Simulation summary

KVS2O8 (C2/m), neutral O vacancy (site 1 of 3), 36-atom cell; HSE03; calculated gap between filled and empty levels 2.503 eV; net spin moment of the cell 6 μB; largest spin moment on one atom 1.665 μB
CdHg3Zn2S6 (#156), neutral antisite S on the Hg sublattice (site 3 of 3), calculated in a cell of 36 atoms; SOGGA; calculated gap between filled and empty levels 0.138 eV
TaNb2P3 (#8), neutral antisite Nb on the Ta sublattice (site 2 of 2), calculated in a cell of 48 atoms; vdW-DF-C09; calculated gap between filled and empty levels 0.000 eV
Ta5Nb2N7 (P-6m2), V substituting for Nb, 25% V; DFT-HSE06; calculated gap between filled and empty levels 0.023 eV
hexagonal-diamond germanium (#194), substitutional Li impurity, 3.12% Li doping; DFT-r2SCAN; calculated gap between filled and empty levels 0.000 eV
stannite copper cadmium tin selenide (#121), substitutional As impurity at the Se site, sublattice concentration 1/16; DFT-PBEsol; calculated gap between filled and empty levels 0.000 eV
Bi2Sb4Se4Te5 (#1), substitutional Pb impurity at the Sb site (site 3 of 4), sublattice concentration 1/8; r2SCAN+D3(BJ); calculated gap between filled and empty levels 0.000 eV
In5GaSb6 (#25), substitutional Sn impurity at the Sb site (site 3 of 4), sublattice concentration 1/12; r2SCAN+rVV10; calculated gap between filled and empty levels 0.000 eV
Mg2Pb3S5 (C2/m), Bi substituting for Pb (site 1 of 2), 1 in 12; TPSSh; calculated gap between filled and empty levels 0.000 eV
zinc-blende mercury(II) selenide, substitutional Mg impurity at the Hg site, sublattice concentration 1/16; DFT-HSE06; calculated gap between filled and empty levels 0.000 eV
GdNiBi (F-43m), neutral Ni-on-Bi antisite, 24-atom cell; DFT-PBEsol; calculated gap between filled and empty levels 0.000 eV
beta-gallium monotelluride, substitutional Be impurity at the Te site, 25% Be doping; revTPSS; calculated gap between filled and empty levels 0.000 eV
Sn5S6Se4 (#164), neutral native S interstitial, calculated in a cell of 45 atoms; rVV10; calculated gap between filled and empty levels 0.141 eV
Pb3SnS4 (#11), substitutional Sb impurity at the Pb site (site 2 of 3), sublattice concentration 1/12; SG4; calculated gap between filled and empty levels 0.000 eV
In3GaP2As2 (#160), substitutional Si impurity at the P site (site 4 of 4), sublattice concentration 1/12; DFT-PBEsol (remark: doubtful: it relaxed to a cell whose proportions differ from the given one's by over 8%); calculated gap between filled and empty levels 0.000 eV
titanium trisulphide (#11), substitutional W impurity at the Ti site, sublattice concentration 1/8; BEEF-vdW; calculated gap between filled and empty levels 0.060 eV
manganese monoselenide (#119), substitutional Cu impurity at the Mn site, sublattice concentration 1/16; DSH; calculated gap between filled and empty levels 2.994 eV; net spin moment of the cell 4 μB; largest spin moment on one atom 4.629 μB
SnGe3O8 (C2), Sb substituting for Ge (site 2 of 2), 1 in 6; r2SCAN0; calculated gap between filled and empty levels 2.581 eV; net spin moment of the cell 1 μB; largest spin moment on one atom 0.251 μB
Fe3GaSn2 (P6/mmm), neutral Sn-on-Ga antisite, 36-atom cell; DFT-r2SCAN; calculated gap between filled and empty levels 0.000 eV
Sn2PtS3Se3 (#156), substitutional P impurity at the Se site (site 1 of 3), sublattice concentration 1/12; HSE06+D3(BJ); calculated gap between filled and empty levels 0.000 eV; net spin moment of the cell 1 μB; largest spin moment on one atom 0.238 μB
Cd2Hg3ZnSe6 (P3m1); DFT-PBEsol; calculated gap between filled and empty levels 0.000 eV
Mo3VS6Se2 (#187), neutral antisite Mo on the S sublattice (site 2 of 3), calculated in a cell of 36 atoms; DFT (LDA) (remark: doubtful: the moment doesn't fit the electron count, so bands are partly filled on this k-mesh); calculated gap between filled and empty levels 0.000 eV
PbZnSe2 (#186), substitutional Ga impurity at the Pb site, sublattice concentration 1/8; BEEF-vdW; calculated gap between filled and empty levels 0.084 eV
In3GaN2As2 (Cm), neutral In-on-Ga antisite, 48-atom cell; optB88-vdW; calculated gap between filled and empty levels 0.000 eV
Sn5Ge2Si5 (#1); DFT-HSE06; calculated gap between filled and empty levels 0.034 eV
PbSn4Se5 (C2/m); DFT-PBEsol; calculated gap between filled and empty levels 0.000 eV
PdCuGaO4 (Imma); DFT-r2SCAN; calculated gap between filled and empty levels 0.194 eV
wurtzite-stannite copper cadmium tin sulphide, substitutional Zn impurity at the Cd site, sublattice concentration 1/4; GW (G₀W₀@r2SCAN); calculated gap between filled and empty levels 0.373 eV
ZrSn2S2Se4 (#156), substitutional Pb impurity at the Sn site (next to 3 S and 3 Se), sublattice concentration 1/8; rev-vdW-DF2; calculated gap between filled and empty levels 0.000 eV
iron trigallide (#136), substitutional Se impurity at the Ga site (3-fold site), sublattice concentration 1/24; r2SCAN+rVV10 (remark: doubtful); calculated gap between filled and empty levels 0.000 eV
Mg3Nb6O11 (#164), substitutional Gd impurity at the Nb site, sublattice concentration 1/12; DFT-HSE06; calculated gap between filled and empty levels 0.000 eV
Ga2Al2BAs5 (#8), neutral antisite Al on the As sublattice (site 4 of 5), calculated in a cell of 30 atoms; DFT-r2SCAN; calculated gap between filled and empty levels 0.000 eV